Computed values

## C14H13NOS (space group P21)
r²SCAN+rVV10 results
valence-band hole effective mass at an angle of 2° to c: 6.1 m₀
hole effective mass along b: 9.2 m₀

## Pr(NO3)3·6H2O (space group P-1)
r²SCAN+rVV10 results
effective mass of holes at an angle of 3° to [1−10]: 19 m₀